V (110)/orthorhombic perovskite-structured LaInO3 (100); r²SCAN+rVV10; separation between the metal and substrate slabs 1.31 angstrom
Pb(001) on HfO2(−111) (baddeleyite structure); r²SCAN+rVV10; separation between the metal and substrate slabs 2.39 angstrom
Rh(111) on HfSiO4(100) (zircon structure); r²SCAN+rVV10; separation between the metal and substrate slabs 2.03 angstrom
Ir (111)/scheelite-structured SrMoO4 (112); r²SCAN+rVV10; separation between the metal and substrate slabs 1.92 angstrom
Cu (001)/andalusite-structured Al2SiO5 (101); r²SCAN+rVV10; separation between the metal and substrate slabs 1.58 angstrom
Rh (111)/TiAl-terminated antiperovskite-structured Ti3AlC (111); r²SCAN+rVV10; separation between the metal and substrate slabs 2.02 angstrom
Ir (111)/S-terminated 211 MAX-structured Ti2SC (0001); r²SCAN+rVV10; separation between the metal and substrate slabs 2.10 angstrom
Ir (001)/La-terminated X1 oxyorthosilicate-structured La2SiO5 (010); r²SCAN+rVV10; separation between the metal and substrate slabs 2.09 angstrom
Sc(0001) on AlN(11−20) (wurtzite structure); r²SCAN+rVV10; separation between the metal and substrate slabs 1.92 angstrom
Tl(0001) on TiO2(101) (rutile structure); r²SCAN+rVV10; separation between the metal and substrate slabs 2.42 angstrom
Nb (110)/rock salt-structured NaF (110); r²SCAN+rVV10; separation between the metal and substrate slabs 2.48 angstrom
Mg (0001)/rutile-structured RuO2 (110); r²SCAN+rVV10; separation between the metal and substrate slabs 0.86 angstrom
Cr (110)/rock salt-structured KBr (110); r²SCAN+rVV10; separation between the metal and substrate slabs 2.53 angstrom
Pt (001)/bismite-structured Bi2O3 (010); r²SCAN+rVV10; separation between the metal and substrate slabs 1.62 angstrom
CuAu (101)/wurtzite-structured GaN (10−10); r²SCAN+rVV10; separation between the metal and substrate slabs 2.24 angstrom
Ag(111) on AlPO4(10−12) (berlinite structure); r²SCAN+rVV10; separation between the metal and substrate slabs 2.64 angstrom
Ni (111)/X1 oxyorthosilicate-structured La2SiO5 (−101); r²SCAN+rVV10; separation between the metal and substrate slabs 1.65 angstrom
Os (0001)/In2O3 (110) (bixbyite type); r²SCAN+rVV10; separation between the metal and substrate slabs 1.81 angstrom
TiN (001)/spinel-structured ZnAl2O4 (001); r²SCAN+rVV10; separation between the metal and substrate slabs 2.08 angstrom
Au (001)/Ga2O3 (0001) (corundum type); r²SCAN+rVV10; separation between the metal and substrate slabs 2.13 angstrom
Mo (110)/B-type pentoxide-structured Nb2O5 (110); r²SCAN+rVV10; separation between the metal and substrate slabs 1.38 angstrom
CuAu(101) on MgO(001) (rock salt structure); r²SCAN+rVV10; separation between the metal and substrate slabs 2.75 angstrom
Zn (0001)/wolframite-structured InTaO4 (010); r²SCAN+rVV10; separation between the metal and substrate slabs 2.27 angstrom
Ir (111)/molybdenum disilicide-structured WSi2 (001); r²SCAN+rVV10; separation between the metal and substrate slabs 1.82 angstrom
Mo(110) on LaScO3(100) (orthorhombic perovskite structure); r²SCAN+rVV10; separation between the metal and substrate slabs 1.65 angstrom
K (110)/cubic perovskite-structured KTaO3 (110); r²SCAN+rVV10; separation between the metal and substrate slabs 1.34 angstrom
Re (0001)/wurtzite-structured GaN (10−10); r²SCAN+rVV10; separation between the metal and substrate slabs 1.76 angstrom
Sn (100)/fluorite-structured CaF2 (111); r²SCAN+rVV10; separation between the metal and substrate slabs 2.98 angstrom
Cu(001) on Ti-ended Ti2AlC(0001) (211 MAX structure); r²SCAN+rVV10; separation between the metal and substrate slabs 2.13 angstrom
Cu (001)/sinoite-structured Si2N2O (010); r²SCAN+rVV10; separation between the metal and substrate slabs 1.71 angstrom
Sr(001) on La2SiO5(−101) (X1 oxyorthosilicate structure); r²SCAN+rVV10; separation between the metal and substrate slabs 2.20 angstrom
Ru (0001)/rock salt-structured HfC (110); r²SCAN+rVV10; separation between the metal and substrate slabs 1.64 angstrom